| Formula | System | Theory | Closest N···O contact distance among O atoms adjacent to N or to its site before relaxation [Å] | k_stretch(N–O) for the O closest to N among those adjacent to it or to its initial site [eV/Å²] | Nitrogen–oxygen separation (2nd closest O atom neighbouring N or its initial position) [Å] | Spring constant for stretching between nitrogen and the 2nd closest oxygen atom adjacent to it or to its initial position [eV/Å²] | Closest N···Hf contact distance among Hf atoms adjacent to N or to its site before relaxation [Å] | k_stretch(N–Hf) for the Hf closest to N among those adjacent to it or to its initial site [eV/Å²] |
|---|---|---|---|---|---|---|---|---|
| baddeleyite-type HfO2 | N dopant on an O site, threefold O site, charge +4, 1 unpaired electron(s), N relaxed off-site into an interstitial-plus-vacancy-like configuration | DFT (r2SCAN) | 1.35 | 24.8 | 1.38 | 20.2 | 2.33 | 4.0 |